According to hybrid DFT (HSE06), Ag3As2AuBa4P2 [Imm2] (remark: doubtful: it includes the strain energy of another functional's geometry) has an energy of mixing from Ba2Ag2AsP and Ba2Au2AsP in the P-6m2 structure of 1.185 meV/atom.